Calculated properties

Q: What does r2SCAN give for Hf$_{5}$TiRh$_{8}$In$_{2}$ in P2/m?
A: The mean distance from Hf to its 8 nearest neighbours is 2.791 Å and the mean distance from Ti to its 8 nearest neighbours is 2.677 Å.

Task: estimate the r2SCAN result for a neutral nickel-site vacancy (VNi) in Pd$_{2}$Ni in I4/mmm (27-atom cell, Pd-rich).
Answer: formation energy 1.1 eV

Task: estimate the HSE12s result for a neutral cobalt-site vacancy (VCo) in BaCo$_{2}$P$_{2}$O$_{8}$ in R$\bar{3}$ (52-atom cell).
Answer: calculated gap between filled and empty levels 1.249 eV, net spin moment of the cell 23 μB and largest spin moment on one atom 3.314 μB

Q: What does PBEsol give for a neutral Co vacancy in SrCo6S8 in R-3 (30-atom cell, from the pure elements)?
A: The formation energy is 1.4 eV.

Task: estimate the HSE06 result for FrScSe$_{2}$(11$\bar{2}$0) surface in P6$_{3}$/mmc (4.0 Å film).
Answer: calculated smallest direct gap 3.326 eV

Q: What does PBEsol give for Li$_{2}$Ba$_{2}$PSb in P$\bar{6}$m2?
A: The calculated smallest direct gap is 0.752 eV.

Task: estimate the PBEsol result for UCu$_{2}$P$_{2}$(11$\bar{2}$0) surface in P$\bar{3}$m1 (3.8 Å film) (remark: doubtful).
Answer: density of states within about 0.2 eV of the Fermi level 1.367 states/eV per atom and spin polarisation near the Fermi level 93.55 %

Q: What does HSE06 give for Sc$_{2}$Se in P6$_{3}$/mmc?
A: The density of states within about 0.2 eV of the Fermi level is 1.304 states/eV per atom.